Computed values

Within rev-vdW-DF2, orthorhombic Cu₂KS₂ (Pnnm) is found to have a density ρ of 3.34 g/cc, an energy above the convex hull of competing phases of 69 meV/atom and an electronic DOS g(EF) of 0.45 per eV per atom.